Calculated properties

When an N atom (in C8H26HfN4; bonded to 2 C and Hf; one of 2 alike) of reacted Hf(NMe2)4 (turned into C8H26HfN4 (with H2 from the slab, on O)) on hydroxylated monoclinic ZrO2(001), with 7.5 bridging OH per nm² (coverage 0.93 per nm²) is calculated with HSE06 ΔSCF on r2SCAN+rVV10 geometries (remark: its lab check passed, but had no case like this; other products may be lower), the N 1s BE (vs. E_vac of the adsorbate-free surface, one-point calibration to experiment) is 402.69 eV. When a surface N atom (bonded to 2 H and Si, and to B of the adsorbate; donating 2 H bonds to N; 0.1 Å above the adsorbate-free surface's top heavy atom) beside intact adsorbed BCl3 on β-Si₃N₄(101̄0) termination carrying 4.5 NH₂ + 4.5 NH per nm² (coverage 0.76 per nm²) is calculated with r2SCAN ΔSCF on r2SCAN+rVV10 geometries (remark: its lab check passed, but had no case like this), the N 1s BE (vs. E_vac of the adsorbate-free surface, one-point calibration to experiment) is 403.78 eV, the N 1s binding energy shift relative to the substrate peak is 2.43 eV, the N 1s CLS in the initial-state approximation, relative to the substrate peak is 1.82 eV and the ΔBE_final(N 1s) vs. substrate peak is 0.61 eV.